Simulation summary

SeBr3 in Cm, in the TeBr3 lattice
functional: DD-r2SCANH
calculated smallest direct gap: 3.092 eV

Ag2CdSiS2Se2 in C2, (001) biaxial strain, ε = +0.8%
functional: HSE06
calculated smallest direct gap: 1.905 eV
median energy of the optical transitions: 6.510 eV

SnGeSeTe in R3m
functional: HSE06
calculated smallest direct gap: 0.573 eV

Ge3Sn3Si2 in Cm, (001) biaxial strain, ε = +1%
functional: HSE06
calculated smallest direct gap: 0.759 eV
energy relative to the unstrained cell: 1.761 meV/atom
mean in-plane stress, positive in tension: 1.139 GPa